Crystal & Symmetry & System & Functional & Remark & Result \\
\hline
Y5PtS4 & I4/mmm & (100) surface, 5.9 Å film & DFT (PBEsol) & - & specific surface energy 1.2 J m-2 \\
NbWMo2 & Immm & (100) surface, 11.1 Å film & r²SCAN+SOC & - & density of states within about 0.2 eV of the Fermi energy 0.805 states/eV per atom \\
BaRh$_{2}$Ge$_{2}$ & I4/mmm & (101) surface plane, 11.8 Å film & HISS & doubtful: it includes the strain energy of another functional's geometry & specific surface energy 1.3 J m-2 \\
Ti$_{6}$N & P$\bar{3}$1m & - & hybrid DFT (HSE06) & - & density of states within about 0.4 eV of the Fermi energy 0.479 states/eV per atom \\
CdC$_{2}$N$_{2}$S$_{2}$ & C2/c & - & DFT (PBEsol) & - & volume per atom 19 A^3/atom \\
SrHfIr₂Al & I4̄m2 & (100)-oriented surface, thickness t = 8.5 Å & hybrid DFT (HSE06) & doubtful: it includes the strain energy of another functional's geometry & specific surface energy 1.4 J m-2 \\
La$_{2}$LuScO$_{6}$ & P3m1 & - & SevenNet-l3i5+D3(BJ) (machine-learned potential) & - & enthalpy of formation -3.5 eV per atom \\
Pb$_{7}$S$_{5}$Se$_{2}$ & P$\bar{1}$ & - & DFT (r2SCAN) & - & enthalpy of formation -0.7 eV per atom \\
Mg4SnSe3Te2 & Cm & - & DFT (PBEsol) & - & median optical transition energy 3.698 eV \\
MgZr$_{4}$Zn & P4/mmm & - & hybrid DFT (HSE06) & - & computed energy band gap 0.0 eV \\
BaSrSn$_{2}$Zn$_{2}$Sb$_{4}$ & Cm & - & MACE-MPA-0 (machine-learned potential) & - & enthalpy of formation -0.4 eV per atom \\
Fe$_{5}$Co$_{3}$B$_{4}$ & Cm & - & r²SCAN+rVV10 & - & density of states within about 0.4 eV of the Fermi energy 0.520 states/eV per atom; spin polarization ratio near the Fermi energy -52.25 %; largest on-site spin moment 2.666 μ_B \\